DFT results

Calculations on C$_{10}$H$_{8}$Br$_{2}$Cl$_{2}$As$_{2}$Pt (P-1, #2) with r²SCAN (remark: doubtful) yield a harmonic mean of the directional hole effective masses of 1.696 m_0.
With GGA-PBEsol, we obtain for Hf$_{4}$C$_{3}$S (Cmmm, #65) an E$_{form}$ of -1.1 eV atom⁻¹.
Calculations on LaZnSi (P-6m2) with r²SCAN yield an E$_{form}$ of -0.7 eV atom⁻¹.
Calculations on Cd$_{5}$SnSe$_{4}$Te$_{2}$ (Pmm2, #25) with PET-OMAD-S (machine-learned potential) yield an average volume per atom of 25 A^3/atom.
With r²SCAN, we obtain for B2 CoGa (+3.6% [001] uniaxial strain, lateral dimensions fixed) a mean nearest-neighbour (NN) spacing of 2.493 Å, a shortest bond length from Co to its first coordination sphere of 2.493 Å and a longest Co–neighbour distance in the first coordination sphere of 2.493 Å.
With GGA-PBEsol, we obtain for Al$_{2}$Ga$_{2}$PAs$_{3}$ (F-43m, #216) a calculated minimum direct band gap of 1.069 eV.
With HSE06+D3, we obtain for C$_{6}$H$_{8}$N$_{10}$O$_{10}$ (P-1, #2) (+1.6% biaxial strain parallel to (010), zero out-of-plane strain) a mean nearest-neighbour (NN) spacing of 1.203 Å, a shortest bond length from H to its first coordination sphere of 1.022 Å and a longest H–neighbour distance in the first coordination sphere of 1.028 Å.
Calculations on Pb5Se4Te (R3m) with GGA-PBEsol yield a harmonic mean of the directional hole effective masses of 0.660 m_0.
With r²SCAN, we obtain for CaTi$_{2}$O$_{4}$ (Cmcm, #63) (ε$_{biax}$ = -0.5% in the (001) plane) a density of states within about 0.4 eV of the Fermi energy of 0.422 states/eV per atom, an E(ε) − E(0) of 0.685 meV/atom and an average in-plane stress (σ$_{xx}$ + σ$_{yy}$)/2 (tensile > 0) of -1.731 GPa.
With r²SCAN, we obtain for Ti$_{2}$CuAl (P2$_{1}$/m, #11) (uniaxial strain ε = +1.2% along [100]) a longest Cu–neighbour distance in the first coordination sphere of 3.078 Å and an average strain perpendicular to the loading direction of -0.359 %.
With r²SCAN, we obtain for Pb$_{2}$CdSnTe$_{4}$ (F222, #22) a density ρ of 7.382 g/cm^3 and a mean nearest-neighbour (NN) spacing of 3.101 Å.
Calculations on Y$_{4}$Ru$_{4}$Ga (C2/m, #12) with GGA-PBEsol yield an average volume per atom of 21 A^3/atom.
Calculations on Co$_{2}$Cu$_{3}$ (R-3m, #166) with mBEEF (remark: doubtful: it includes the strain energy of another functional's geometry) yield an E$_{form}$ of 0.0 eV atom⁻¹.
Calculations on Na$_{4}$CdAs$_{2}$ (R-3m, #166) with LAK yield a harmonic mean of the directional hole effective masses of 0.772 m_0.
Calculations on CdSn$_{3}$S$_{3}$Te (R3m, #160) with PET-OMat-S (machine-learned potential) yield a lowest Γ-point phonon frequency excluding acoustic modes (imaginary reported as negative) of 36.81 1/cm.
With HSE, we obtain for SrCaMg$_{4}$O$_{6}$ (C2/m, #12) (ε$_{biax}$ = +1.5% in the (001) plane) a calculated minimum direct band gap of 4.845 eV, an E(ε) − E(0) of 4.405 meV/atom and an average in-plane stress (σ$_{xx}$ + σ$_{yy}$)/2 (tensile > 0) of 4.092 GPa.